First-principles data

## LiMnF3 [Pm-3m]
PBE+U results
net magnetic moment μ: 0.0 μ_B/atom

## Na$_2$Ca$_2$V$_3$O$_{10}$ [I4/mmm, No. 139]
r2SCAN results
net magnetic moment μ: 0.0 μ_B/atom